Calculated properties

Mn3Fe (space group I4/mmm)
functional: DFT (r2SCAN)
main component Vzz of the EFG tensor at Fe: -8.19 ×10²¹ V/m²
electric field gradient asymmetry η at the iron nucleus: 0.00

Pd6AuSn (space group C2/m)
functional: DFT (r2SCAN)
main component Vzz of the EFG tensor at Sn: -1.87 ×10²¹ V/m²
electric field gradient asymmetry η at the tin nucleus: 0.79

LaRu2SiAs (space group I4mm)
functional: DFT (r2SCAN)
main component Vzz of the EFG tensor at La: -11.7 ×10²¹ V/m²
electric field gradient asymmetry η at the lanthanum nucleus: 0.00
La NQCC (absolute value): 58.1 MHz
highest zero-field quadrupole resonance frequency of the La nuclei: 12.5 MHz
main component Vzz of the EFG tensor at Ru: -2.57 ×10²¹ V/m²
electric field gradient asymmetry η at the ruthenium nucleus: 0.44

SnV2WO8 (space group Cmmm)
functional: r²SCAN+U
main component Vzz of the EFG tensor at W: -21.5 ×10²¹ V/m²
electric field gradient asymmetry η at the tungsten nucleus: 0.57

K2AgAl3F12 (space group R-3m)
functional: DFT (r2SCAN)
main component Vzz of the EFG tensor at Al: -2.81 ×10²¹ V/m²
electric field gradient asymmetry η at the aluminum nucleus: 0.01
Al NQCC (absolute value): 9.96 MHz
highest zero-field quadrupole resonance frequency of the Al nuclei: 2.99 MHz

TlSb3S5 (space group P2_1/c)
functional: r²SCAN+rVV10
main component Vzz of the EFG tensor at Tl: 8.87 ×10²¹ V/m²
electric field gradient asymmetry η at the thallium nucleus: 0.52

Rb2SrMnBr6 (space group Fm-3m)
functional: r²SCAN+U+rVV10
main component Vzz of the EFG tensor at Br: 11.8 ×10²¹ V/m²
electric field gradient asymmetry η at the bromine nucleus: 0.00
Br NQCC (absolute value): 88.2 MHz
highest zero-field quadrupole resonance frequency of the Br nuclei: 44.1 MHz

YScN2 (space group R-3m)
functional: DFT (r2SCAN)
main component Vzz of the EFG tensor at N: -0.069 ×10²¹ V/m²
electric field gradient asymmetry η at the nitrogen nucleus: 0.00
N NQCC (absolute value): 0.034 MHz
highest zero-field quadrupole resonance frequency of the N nuclei: 0.026 MHz